* In3Al3N2As4 (P3m1), S substituting for As (site 3 of 4), 1 in 12: HSE06 (remark: doubtful: it includes the strain energy of another functional's geometry) energy of substitution -0.7 eV
* La2Au4Ag3 (Fmmm, orthorhombic): BEEF-vdW (remark: doubtful: it includes the strain energy of another functional's geometry) E_f -0.5 eV per atom